| formula | space group | system | theory | remark | result |
|---|---|---|---|---|---|
| Ba(PF6)F | P-1 | Cl on F's site, site 2i at 0.28 0.59 0.59, in the growth that favours it most | r2SCAN with HSE06 band edges | further charges may be stable | formation energy ΔEf with the Fermi level at the center of the bandgap 0.73 eV |
| Al2SbAs | I-42d | - | r2SCAN+rVV10 and r2SCAN | - | polaron effective mass mp* (holes) 0.50 m0 |
| Li2CeCoH8 | P-3m1 | - | hybrid DFT (HSE06) | - | computed band gap 2.57 eV |
| NbAuZn | I4mm | - | DFT (r2SCAN) | - | zz component of the Au electric-field-gradient tensor in its principal axis system -7.75 ×10²¹ V/m²; ηQ(Au) 0.00 |
| CoNiPd2 | P4/mmm | - | r2SCAN + SOC | - | magnetic anisotropy energy density 2.74 MJ/m³; MCA energy 0.44 meV per magnetic atom; anisotropy field 8.5 T; magnetic hardness parameter √(K/(μ₀M_s²)) 2.30; theoretical (BH)_max 129 kJ/m³ |
| Hf2AgAu | P4mm | 197Au Mössbauer spectrum | DFT (r2SCAN) | - | Mössbauer quadrupole splitting of gold -1.98 mm/s; zz component of the Au electric-field-gradient tensor in its principal axis system -18.7 ×10²¹ V/m²; ηQ(Au) 0.00 |
| Lu2Ru0.75Ti1.25O7 | Fd-3m | random substitutional alloy | hybrid DFT (HSE06) | - | computed band gap 2.14 eV |
| Am(SO4)2·4H2O | Fddd | - | r2SCAN+rVV10 | - | computed Eg^SOC 0.37 eV |
| FeCuZn6 | P4/mmm | - | r2SCAN + SOC | - | magnetic anisotropy energy density 0.021 MJ/m³; MCA energy 0.014 meV per magnetic atom |
| monolayer WSSe stacked on monolayer PbI2 | - | - | HSE06 with a spin-orbit shift | - | computed band gap of PbI2 2.450 eV; computed band gap of WSSe 1.904 eV |
| NaCu2(SeO4)2(OH)2 | C2/m | - | DFT (r2SCAN) | - | energy above the ground-state hull 26 meV per atom; atomisation energy per atom 3.66 eV per atom |
| V2Pd9Au | P4/mmm | - | DFT (r2SCAN) | - | magnitude of e²qQ/h at the Au site 62.7 MHz; highest pure quadrupole resonance frequency of gold 31.3 MHz |
| Ti4GaAl3 | Pmmm | - | DFT (r2SCAN) | - | universal anisotropy 0.79 |
| YAsS3 | Ama2 | - | r2SCAN+rVV10 | - | rms atomic displacement of yttrium per Cartesian direction at 298 K 0.107 Å; rms atomic displacement of arsenic per Cartesian direction at 298 K 0.125 Å; rms atomic displacement of sulfur per Cartesian direction at 298 K 0.141 Å |
| K2NiF4-type Ca2SiO4 | - | Al at the Si position, in the growth that favours it most | r2SCAN with HSE06 band edges | further charges may be stable | ΔEf(q = 0) with the Fermi energy at the VBM -0.01 eV; ΔEf(q = -1) with the Fermi energy at the VBM 0.79 eV |
| HgRe2O8 | P-3 | - | r2SCAN+rVV10 | - | zz component of the Hg electric-field-gradient tensor in its principal axis system -3.02 ×10²¹ V/m²; ηQ(Hg) 0.00; magnitude of e²qQ/h at the Hg site 28.3 MHz; highest pure quadrupole resonance frequency of mercury 14.1 MHz; zz component of the Re electric-field-gradient tensor in its principal axis system -3.54 ×10²¹ V/m² |
| NiIr2S4 | Fd-3m | - | DFT (r2SCAN) | - | magnitude of e²qQ/h at the Ir site 156 MHz; highest pure quadrupole resonance frequency of iridium 78.3 MHz |
| Hf2TiIrAu2Al3 | Amm2 | 193Ir Mössbauer spectroscopy | DFT (r2SCAN) | - | Mössbauer quadrupole splitting of iridium -2.19 mm/s; zz component of the Ir electric-field-gradient tensor in its principal axis system -14.1 ×10²¹ V/m²; ηQ(Ir) 0.21 |
| Y3Rh9Sn3Si2 | P-62m | hole transport | HSE06 + SOC | - | thermopower at 600 K for a doping level of 1e+18 cm⁻³ -8 uV/K; thermopower at 600 K for a doping level of 1e+19 cm⁻³ -8 uV/K; thermopower at 600 K for a doping level of 1e+20 cm⁻³ -7 uV/K |
| YNbO4(22-1) [C2/c]/Si(111) [Fd-3m] interface | - | - | r2SCAN+rVV10 | - | separation work 1.66 J/m2; interface dipole potential -1.52 eV |
| TiRhBi | F-43m | - | HSE06 + SOC | - | intrinsic carrier conc. (T = 600 K) 3.6e+15 cm⁻³; intrinsic carrier conc. (T = 900 K) 3.5e+17 cm⁻³ |
| ScMn3C | Pm-3m | - | r2SCAN + SOC | - | Mn orbital moment for magnetization along [1 −1 −1] 0.009 μB; Mn orbital moment for magnetization along [110] 0.009 μB |
| Y2Cu2O2SeS | P4mm | - | GW (G0W0@r2SCAN) | - | computed band gap 2.67 eV |
| ScMgSi | Pnma | - | DFT (r2SCAN) | - | asymptotic Curie temperature 64 K |